HSE06 on r²SCAN geometries run on non-crystalline Ga₂O₃, Ga atom (neighbours O at 1.88, 1.88, 1.91, 2.02 and 2.12 Å; nearest metal Ga at 2.98 Å; 2.51 Å from the defect) at interstitial H (charge 0; as H on metal; nearest metals Ga at 1.8 Å, Ga at 2.5 Å, Ga at 2.5 Å, Ga at 2.8 Å and Ga at 3.0 Å) (remark: a learned potential made the glass; this method's Ga and In couplings were 30 to 70% too small in two measured radicals; the isotropic part lacks core polarization; this form is never the stable one in HSE06) finished: isotropic ⁶⁹Ga hyperfine coupling = -35.0 MHz, principal ⁶⁹Ga hyperfine value (smallest in size) = -34.0 MHz, principal ⁶⁹Ga hyperfine value (middle in size) = -35.1 MHz, principal ⁶⁹Ga hyperfine value (largest in size) = -35.7 MHz
HSE06 on r²SCAN geometries run on non-crystalline InGaZnO₄ formed by cooling at 3 kelvin per picosecond, Ga atom (neighbours O at 1.83, 1.84 and 1.88 Å; nearest metal Zn at 2.97 Å; 1.6 Å from the defect) with the most spin in its sphere at an O vacancy (charge +1; the missing O was bonded to 2 Ga and 1 Zn; nearest metals Ga at 1.6 Å, Zn at 1.7 Å, Ga at 2.1 Å, Zn at 3.6 Å and Zn at 3.6 Å) (remark: not checked against measurements; a learned potential made the glass; this method's Ga and In couplings were 30 to 70% too small in two measured radicals; the isotropic part lacks core polarization; this form is never the stable one in HSE06) finished: isotropic ⁶⁹Ga hyperfine coupling = 1494 MHz, principal ⁶⁹Ga hyperfine value (smallest in size) = 1422 MHz, principal ⁶⁹Ga hyperfine value (middle in size) = 1425 MHz, principal ⁶⁹Ga hyperfine value (largest in size) = 1635 MHz